First-principles data

Within r2SCAN+rVV10, PtSeO3 [P21/m] is found to have a B/G of 1.95, a compressional wave velocity of 2.84 km/s, a transverse elastic wave velocity vt of 1.57 km/s, an average elastic wave velocity vm of 1.75 km/s, a Debye temperature of 213 K and a minimum lattice contribution to the thermal conductivity of 0.56 W/m·K.
C3H9B3Cl9N3Si3 [R3c] was studied in r2SCAN+rVV10, where its distance to the convex hull equals 59 meV atom⁻¹, its cohesive energy equals 4.36 eV atom⁻¹ and its crystal density equals 1.79 g/cm3.
Within r²SCAN, MgHfPd [P4/nmm] is found to have a dNN(Mg–Pd) of 2.76 angstrom and a dNN(Hf–Pd) of 2.85 angstrom.
CaAgBiF6 [P42nm] was studied in r2SCAN shifted to the HSE06 gap, where its RI (long-wavelength limit) equals 1.58, its electronic part of the relative permittivity (εel) equals 2.51, its optical constant n at 589 nm equals 1.60, its Δn(λ → ∞) equals 0.036, its birefringence value (Δn) at λ = 589 nm equals 0.038 and its reciprocal dispersive power equals 45.